DFT results

crystal & space group & system & functional & e²qQ/h for ⁶⁹Ga [MHz] & atomic spin population (Voronoi partitioning) [electrons] \\
\hline
wurtzite GaN & P63mc & Fe on Ga's site next to interstitial H, charge 0, spin 2, about Cs symmetry, nucleus: Ga with 4 N at 1.92 to 1.96 Å, 3.4 Å from the atom with the most spin & PBEsol on HSE06 geometries & -4.61 & 0.014 \\